Computed values

Mo in Im-3m, Ti-P pair (Ti on Mo's site and P on Mo's site), 108-site supercell, 5.22 Å apart, on lattice sites 5.23 Å apart, sharing no host neighbours by r²SCAN (remark: this method missed its lab check on indium's pairs in Cu and Ag) -> binding energy (positive if they attract) -0.001 eV
Ru in P63/mmc, Cu-Cu pair (Cu on Ru's site), 96-site supercell by RPBE on rescaled r2SCAN geometries (remark: the same calculation in r2SCAN missed its lab check on indium's pairs in Cu and Ag) -> binding energy (of the most stable configuration found, positive if they attract) 0.217 eV